rev-vdW-DF2 gives Zn5Cu3O8 (Cm) (at 1 GPa) a crystal density of 5.677 g/cm^3, a mean distance to the closest neighbouring atom of 1.959 angstrom and a mean bond length between the Cu site and its 4 nearest neighbours of 1.969 angstrom.
EAM (force field) predicts that FeCo3 (Pmm2) (-2% biaxial strain in the (010) plane) has an energy relative to the unstrained structure of 9.953 meV atom⁻¹ and an average of the two in-plane principal stresses (tension taken as positive) of -7.716 GPa.
PBE+D3 predicts that hcp Au (#194) (remark: without LO-TO splitting) has a highest Γ-point phonon frequency of 149 cm-1.
PBEsol predicts that BaSrHfSnO6 (Pmmm) (+0.8% uniaxial strain along [010]) (remark: doubtful) has a mh* (harmonic average over directions) of 1.140 m₀.
MACE-MPA-0 (machine-learned potential) predicts that InAlO3 (C2/m) has a minimum optical phonon frequency ω_min at the Γ point (imaginary modes negative) of -30.55 cm-1.
PET-OMat-S (machine-learned potential) predicts that Ba3NBi (#221) has a volume per atom of 35.2 Å3/atom.
GW (G0W0 from PBE) gives MgCdS2 (#166) (at 12 GPa) a theoretical band-gap energy of 2.60 eV.
r²SCAN predicts that HgMgSe2 (#156) (P3m1 order with 12% unlike pairs) has an E_f of -0.85 eV atom⁻¹.
PET-OMat-S (machine-learned potential) predicts that NaLiBa2As2 (#189) has an E_f of -0.89 eV atom⁻¹.
optB88-vdW predicts that YScInN3 (#44) has a volume per atom of 13.2 Å3/atom.
r²SCAN predicts that alpha-MoB (+3% biaxial strain in the (100) plane) has a DOS within ~0.2 eV of EF of 0.355 states/eV per atom, an energy relative to the unstrained structure of 35.27 meV atom⁻¹ and an average of the two in-plane principal stresses (tension taken as positive) of 17.42 GPa.
MACE-MPA-0 (machine-learned potential) predicts that Ge2COS (#9) has a bulk modulus of 43 GPa.